Q: What does LAK on r2SCAN geometries give for a Ga atom (bonded to 4 O; 3.10 Å from the defect) at an O vacancy (charge +2; the missing O was bonded to 3 Ga; nearest metals Ga at 1.9 Å, Ga at 2.1 Å, Ga at 2.4 Å, Ga at 3.1 Å and In at 3.3 Å) in a-InGaO (In:Ga = 1:2) (remark: such values missed their lab check; a learned potential made the glass)?
A: The ⁷¹Ga quadrupole coupling constant (C_Q) is 11.3 MHz.

Task: estimate the DFT (r2SCAN) result for a Ga atom (bonded to 4 O; 3.25 Å from the defect) at an O vacancy holding two H (charge 0; as two H on metals; the missing O was bonded to 3 Ga; nearest metals Ga at 1.9 Å, Ga at 1.9 Å, Ga at 2.1 Å, Ga at 3.1 Å and Ga at 3.6 Å) in a-InGaO (In:Ga = 1:5) (remark: such values missed their lab check; a learned potential made the glass).
Answer: ⁷¹Ga quadrupole coupling constant (C_Q) -16.5 MHz and EFG asymmetry parameter η 0.47

Q: What does DFT (r2SCAN) give for a Ga atom (bonded to 4 O; 2.52 Å from the defect) at an O vacancy holding one H (charge +1; as H on metal; the missing O was bonded to 2 Ga and 1 Zn; nearest metals Ga at 1.9 Å, Zn at 2.0 Å, Ga at 2.5 Å, Ga at 2.5 Å and Zn at 3.5 Å) in amorphous Ga-Zn oxide (Ga:Zn = 2:1) (remark: such values missed their lab check; a learned potential made the glass; includes a lasting rearrangement of the glass)?
A: The ⁷¹Ga quadrupole coupling constant (C_Q) is 13.3 MHz and the EFG asymmetry parameter η is 0.26.

Task: estimate the DFT (r2SCAN) result for a Ga atom (bonded to 4 O; 2.50 Å from the defect) at interstitial H (charge +1; as a hydroxyl; nearest metals Ga at 2.5 Å, In at 2.7 Å, In at 2.7 Å, Ga at 2.8 Å and In at 3.1 Å) in a-InGaO (In:Ga = 1:1) (remark: such values missed their lab check; a learned potential made the glass).
Answer: ⁷¹Ga quadrupole coupling constant (C_Q) -19.6 MHz and EFG asymmetry parameter η 0.28

Task: estimate the HSE06 on r2SCAN geometries result for a Ga atom (bonded to 4 O; 2.61 Å from the defect) at interstitial H (charge -1; as a hydroxyl; nearest metals Zn at 2.4 Å, Ga at 2.6 Å, Zn at 2.6 Å, Ga at 2.6 Å and Zn at 3.0 Å) in a-GaZnO (Ga:Zn = 1:2) (remark: such values missed their lab check; a learned potential made the glass; metals trap two of the electrons, and in HSE06 such forms are almost never as stable as charge +1).
Answer: ⁷¹Ga quadrupole coupling constant (C_Q) 15.9 MHz

Q: What does HSE06 on r2SCAN geometries give for a Ga atom (bonded to 4 O; to 5 O without the defect; 3.45 Å from the defect) at interstitial H (charge -1; as a hydroxyl; nearest metals Ga at 2.4 Å, Ga at 2.5 Å, Ga at 2.8 Å, Ga at 3.0 Å and Ga at 3.0 Å) in amorphous Ga2O3 (remark: such values missed their lab check; a learned potential made the glass; metals trap two of the electrons; includes a lasting rearrangement of the glass)?
A: The ⁷¹Ga quadrupole coupling constant (C_Q) is 22.2 MHz.

Q: What does HSE06 on r2SCAN geometries give for a Ga atom (bonded to 4 O; 2.77 Å from the defect) at interstitial H (charge +1; as a hydroxyl; nearest metals Zn at 2.2 Å, Zn at 2.6 Å, Ga at 2.7 Å, Ga at 2.8 Å and In at 2.9 Å) in a-InGaZnO (In:Ga:Zn = 1:2:1) (remark: such values missed their lab check; a learned potential made the glass)?
A: The ⁷¹Ga quadrupole coupling constant (C_Q) is 26.0 MHz.

Task: estimate the HSE06 on r2SCAN geometries result for a Ga atom (bonded to 4 O; 3.05 Å from the defect) at an O vacancy holding two H (charge +2; as one H on metal and a hydroxyl; the missing O was bonded to 1 Ga and 2 Zn; nearest metals Ga at 1.7 Å, Zn at 2.1 Å, Zn at 2.1 Å, Zn at 2.9 Å and Zn at 3.8 Å) in a-GaZnO (Ga:Zn = 1:1) (remark: such values missed their lab check; a learned potential made the glass).
Answer: ⁷¹Ga quadrupole coupling constant (C_Q) 11.7 MHz

Q: What does DFT (r2SCAN) give for a Ga atom (neighbours O at 1.87, 1.93, 1.96 and 1.96 Å; H at 1.73 Å; nearest metal Ga at 3.03 Å; 1.72 Å from the defect) at interstitial H (charge -1; as H on metal; nearest metals Ga at 1.7 Å, In at 2.3 Å, Ga at 2.9 Å, Ga at 3.2 Å and In at 3.3 Å) in a-InGaO (In:Ga = 3:1) (remark: such values missed their lab check; a learned potential made the glass; usually not the lowest form at this charge)?
A: The ⁷¹Ga quadrupole coupling constant (C_Q) is 25.0 MHz and the EFG asymmetry parameter η is 0.24.

Task: estimate the DFT (r2SCAN) result for a Ga atom (bonded to 4 O; 3.54 Å from the defect) at an O vacancy holding one H (charge -1; as H on metal; the missing O was bonded to 2 In and 2 Zn; nearest metals Zn at 1.7 Å, Zn at 1.9 Å, In at 2.4 Å, Zn at 2.5 Å and Ga at 3.2 Å) in a-InGaZnO (In:Ga:Zn = 3:1:1) (remark: such values missed their lab check; a learned potential made the glass; it may ionize in a larger cell; metals trap two of the electrons, and in HSE06 such forms are almost never as stable as charge +1; includes a lasting rearrangement of the glass).
Answer: ⁷¹Ga quadrupole coupling constant (C_Q) -22.6 MHz and EFG asymmetry parameter η 0.67

Q: What does DFT (r2SCAN) give for a Ga atom (bonded to 4 O; 3.58 Å from the defect) at an O vacancy (charge 0; the missing O was bonded to 2 In and 2 Ga; nearest metals Ga at 1.7 Å, In at 1.9 Å, Ga at 2.6 Å, In at 2.7 Å and Ga at 3.6 Å) in a-InGaZnO (In:Ga:Zn = 2:3:1) (remark: such values missed their lab check; a learned potential made the glass)?
A: The ⁷¹Ga quadrupole coupling constant (C_Q) is 8.7 MHz and the EFG asymmetry parameter η is 0.48.

Task: estimate the DFT (r2SCAN) result for a Ga atom (bonded to 4 O; 3.26 Å from the defect) at an O vacancy (charge 0; the missing O was bonded to 2 In, 1 Ga and 1 Zn; nearest metals In at 1.7 Å, In at 1.9 Å, Zn at 2.6 Å, Ga at 3.2 Å and Ga at 3.3 Å) in a-InGaZnO (In:Ga:Zn = 5:1:3) (remark: such values missed their lab check; a learned potential made the glass).
Answer: ⁷¹Ga quadrupole coupling constant (C_Q) 21.0 MHz and EFG asymmetry parameter η 0.75

Q: What does HSE06 on r2SCAN geometries give for a Ga atom (bonded to 4 O; 3.88 Å from the defect) at an O vacancy holding one H (charge +1; as H on metal; the missing O was bonded to 2 Ga and 1 Zn; nearest metals Ga at 1.6 Å, Zn at 2.3 Å, Ga at 2.8 Å, Ga at 2.8 Å and Ga at 3.2 Å) in a-GaZnO (Ga:Zn = 5:1) (remark: such values missed their lab check; a learned potential made the glass; the sign means little, as η is near 1)?
A: The ⁷¹Ga quadrupole coupling constant (C_Q) is 12.8 MHz.

Q: What does LAK on r2SCAN geometries give for a Ga atom (bonded to 4 O; 1.89 Å from the defect) at an O vacancy (charge +2; the missing O was bonded to 1 In, 1 Ga and 2 Zn; nearest metals Ga at 1.9 Å, Zn at 2.3 Å, Zn at 2.3 Å, In at 2.8 Å and Zn at 3.4 Å) in a-InGaZnO (In:Ga:Zn = 1:3:2) (remark: such values missed their lab check; a learned potential made the glass)?
A: The ⁷¹Ga quadrupole coupling constant (C_Q) is 31.3 MHz.

Q: What does HSE06 on r2SCAN geometries give for a Ga atom (bonded to 6 O; 3.34 Å from the defect) at interstitial H (charge -1; as H on metal; nearest metals Ga at 1.6 Å, Ga at 2.1 Å, In at 3.1 Å, Ga at 3.3 Å and Ga at 3.4 Å) in a-InGaZnO (In:Ga:Zn = 1:4:1) (remark: such values missed their lab check; a learned potential made the glass; usually not the lowest form at this charge; includes a lasting rearrangement of the glass)?
A: The ⁷¹Ga quadrupole coupling constant (C_Q) is 12.4 MHz.

Task: estimate the LAK on r2SCAN geometries result for a Ga atom (with a share of the trapped electrons; neighbours O at 1.89, 1.94, 1.98 and 2.06 Å; nearest metal In at 2.71 Å; 2.72 Å from the defect) at an O vacancy holding one H (charge -1; as H on metal; the missing O was bonded to 4 In; nearest metals In at 2.0 Å, In at 2.5 Å, In at 2.5 Å, Ga at 2.7 Å and In at 3.2 Å) in amorphous In-Ga-Zn oxide (In:Ga:Zn = 10:1:1) (remark: such values missed their lab check; a learned potential made the glass; it may ionize in a larger cell; metals trap two of the electrons, and in HSE06 such forms are almost never as stable as charge +1; includes a lasting rearrangement of the glass).
Answer: ⁷¹Ga quadrupole coupling constant (C_Q) 13.9 MHz and EFG asymmetry parameter η 0.39

Q: What does LAK on r2SCAN geometries give for a Ga atom (neighbours O at 1.86, 1.94, 1.95 and 2.01 Å; H at 1.71 Å; nearest metal Zn at 2.87 Å; 1.71 Å from the defect) at an O vacancy holding one H (charge -1; as H on metal; the missing O was bonded to 2 In and 1 Ga; nearest metals Ga at 1.6 Å, In at 1.6 Å, In at 2.8 Å, Ga at 3.2 Å and Zn at 3.5 Å) in amorphous In-Ga-Zn oxide (In:Ga:Zn = 2:1:2) (remark: such values missed their lab check; a learned potential made the glass; it may ionize in a larger cell; metals trap two of the electrons, and in HSE06 such forms are almost never as stable as charge +1)?
A: The ⁷¹Ga quadrupole coupling constant (C_Q) is 19.8 MHz and the EFG asymmetry parameter η is 0.14.

Task: estimate the DFT (r2SCAN) result for a Ga atom (bonded to 4 O at 1.80 to 1.87 Å) in a-InGaZnO (In:Ga:Zn = 1:3:6) (defect-free quenched configuration #8) (remark: such values missed their lab check; a learned potential made the glass).
Answer: ⁷¹Ga quadrupole coupling constant (C_Q) 26.2 MHz and EFG asymmetry parameter η 0.25

Task: estimate the HSE06 on r2SCAN geometries result for a Ga atom (bonded to 5 O at 1.84 to 2.00 Å) in a-InGaO (In:Ga = 2:1) (defect-free quenched configuration #7) (remark: such values missed their lab check; a learned potential made the glass).
Answer: ⁷¹Ga quadrupole coupling constant (C_Q) 9.0 MHz

Q: What does HSE06 on r2SCAN geometries give for a Ga atom (bonded to 4 O at 1.82 to 1.89 Å) in a-InGaZnO (In:Ga:Zn = 2:1:3) (defect-free quenched configuration #4) (remark: such values missed their lab check; a learned potential made the glass)?
A: The ⁷¹Ga quadrupole coupling constant (C_Q) is 18.9 MHz.

Q: What does DFT (r2SCAN) give for a Ga atom (bonded to 5 O; 3.76 Å from the defect) at interstitial H (charge -1; as a hydroxyl; nearest metals Zn at 2.3 Å, Zn at 2.3 Å, Zn at 2.4 Å, Zn at 2.4 Å and Zn at 2.5 Å) in a-GaZnO (Ga:Zn = 1:5) (remark: such values missed their lab check; a learned potential made the glass; it may ionize in a larger cell; metals trap two of the electrons, and in HSE06 such forms are almost never as stable as charge +1; includes a lasting rearrangement of the glass)?
A: The ⁷¹Ga quadrupole coupling constant (C_Q) is 5.8 MHz and the EFG asymmetry parameter η is 0.53.